{"formula": "gaseous Se(NH2)(OiPr)", "case": "name: amido(isopropoxo)selenium", "xc": "binary-encounter-Bethe (BEB) theory on Hartree-Fock orbitals with an ωB97M-V threshold", "remark": "not checked against measurements", "electron-impact ionization rate coefficient (Maxwellian electrons, kT = 2 eV) [m³/s]": 4.8e-16, "electron-impact ionization rate coefficient (Maxwellian electrons, kT = 3 eV) [m³/s]": 3.3e-15, "electron-impact ionization rate coefficient (Maxwellian electrons, kT = 5 eV) [m³/s]": 2e-14, "electron-impact ionization rate coefficient (Maxwellian electrons, kT = 10 eV) [m³/s]": 1e-13}
{"formula": "gaseous Ga(CH2SiMe3)Cl2", "case": "name: dichloro(trimethylsilylmethyl)gallium", "xc": "binary-encounter-Bethe (BEB) theory on Hartree-Fock orbitals with an ωB97M-V threshold", "remark": "not checked against measurements", "electron-impact ionization rate coefficient (Maxwellian electrons, kT = 2 eV) [m³/s]": 3.3e-16, "electron-impact ionization rate coefficient (Maxwellian electrons, kT = 3 eV) [m³/s]": 3.4e-15, "electron-impact ionization rate coefficient (Maxwellian electrons, kT = 5 eV) [m³/s]": 2.6e-14, "electron-impact ionization rate coefficient (Maxwellian electrons, kT = 10 eV) [m³/s]": 1.5e-13}
{"formula": "gaseous ZrBr", "case": "name: zirconium monobromide", "xc": "binary-encounter-Bethe (BEB) theory on Hartree-Fock orbitals with an ωB97M-V threshold", "remark": "not checked against measurements; Hartree-Fock's electronic state may differ from DFT's; a ground state's spin is unsure", "electron-impact ionization rate coefficient (Maxwellian electrons, kT = 2 eV) [m³/s]": 1.6e-15, "electron-impact ionization rate coefficient (Maxwellian electrons, kT = 3 eV) [m³/s]": 7.6e-15, "electron-impact ionization rate coefficient (Maxwellian electrons, kT = 5 eV) [m³/s]": 3.1e-14, "electron-impact ionization rate coefficient (Maxwellian electrons, kT = 10 eV) [m³/s]": 1.1e-13}
{"formula": "gaseous AlCl2(NiPr2)", "case": "name: dichloro(diisopropylamido)aluminium", "xc": "binary-encounter-Bethe (BEB) theory on Hartree-Fock orbitals with an ωB97M-V threshold", "remark": "not checked against measurements", "electron-impact ionization rate coefficient (Maxwellian electrons, kT = 2 eV) [m³/s]": 4.9e-16, "electron-impact ionization rate coefficient (Maxwellian electrons, kT = 3 eV) [m³/s]": 4.1e-15, "electron-impact ionization rate coefficient (Maxwellian electrons, kT = 5 eV) [m³/s]": 3e-14, "electron-impact ionization rate coefficient (Maxwellian electrons, kT = 10 eV) [m³/s]": 1.7e-13}